Task: estimate the DFT (r2SCAN) result for triclinic Cu₂ZnGeS₂Se₂ [P1] (on the lattice of Cu2ZnSnS2Se2).
Answer: nearest-neighbor distance averaged over all atoms 2.355 Å and average nearest-neighbor distance at the 4-coordinate Ge site 2.371 Å

Q: What does GW (G0W0 from HSE06) give for SrCaSn2O6 [P4/mmm] (on the lattice of BaCaSn2O6)?
A: The calculated Eg (direct) is 3.845 eV.

Task: estimate the MACE-MPA-0 (machine-learned potential) result for trigonal Ga₆N₂P₃As [P3m1].
Answer: G_VRH 35.88 GPa, VRH Young's modulus 93.54 GPa, elastic stiffness constant C11 127.0 GPa, elastic stiffness constant C12 58.98 GPa, elastic stiffness constant C13 47.17 GPa and elastic stiffness constant C33 154.1 GPa

Task: estimate the HSEsol result for Ag3TlGa2Te6 [I-4].
Answer: mean atomic volume 31.0 Å3/atom